trigonal ZnCdS$_{2}$ [P3m1]
functional: AM05
V/N: 22.1 A^3/atom